We ran PBEsol on HSE06 geometries on substitutional Ir on the Zr site ($\mathrm{Ir_{Zr}}$) in monoclinic ZrO$_{2}$ (P2$_{1}$/c) (charge +1, spin 1, about C1 symmetry, nucleus: Zr with 7 O at 2.02 to 2.37 Å, 3.43 Å from the atom with the most spin) (remark: not checked against measurements; the ground state is unsure) and found that its quadrupole interaction constant eQV_zz/h for zirconium-91 is -32.0 MHz.

When Ti on Hf's site next to interstitial H in HfZrO4 (Pc) (polar orthorhombic phase, Hf and Zr in alternate (001) planes, charge -3, spin 1, about C1 symmetry, nucleus: Zr with 7 O at 2.07 to 2.34 Å, 3.4 Å from the atom with the most spin) is calculated with HSE (remark: not checked against measurements), the quadrupole interaction constant eQV_zz/h for zirconium-91 is 21.0 MHz and the asymmetry parameter of the electric-field-gradient (EFG) tensor is 0.85.